DFT results

formula, space group, system, lab value, functional, remark, ε_s
Si₃GeN₄O₂, "P1, triclinic", -, -, r2SCAN, -, 6.2
BeCdSe₂, "Pmc2₁, orthorhombic", -, -, PBEsol, -, 9.8
Li₂CaSiS₄, "I-42m, tetragonal", -, -, r2SCAN, -, 11.4
PbZn₃Te₂Se₂, "Cmm2, orthorhombic", -, -, PBEsol, doubtful, 16.1
LiGaSeS, "I2₁2₁2₁, orthorhombic", -, -, r2SCAN, -, 7.7
NbVO₅, "Ama2, orthorhombic", ε_biax = +2.4% in the (001) plane, -, PBEsol, -, 12.2
MgY₂GeO₆, "R-3, rhombohedral", -, -, PBEsol, -, 39.5
zincblende aluminum phosphide, -, -, "static permittivity 9.8 (zincblende, 298 K)", r2SCAN, -, 9.5